Computed values

single W adatom on Cu(100) with Si in a quarter of its top layer; r2SCAN+rVV10 (remark: functionals disagree on its spin; the added element's arrangement is assumed); closest Cu separation at the diffusion saddle point (lowest-barrier hop): 2.43 Å; height h at the TS of the most favorable hop, above the top atom of the clean surface: 1.89 Å; Bader charge at the transition state of the lowest-barrier hop: 0.26 e; abs(m_s) of the adatom from Hirshfeld partitioning, saddle point of the lowest-barrier hop: 4.02 μ_B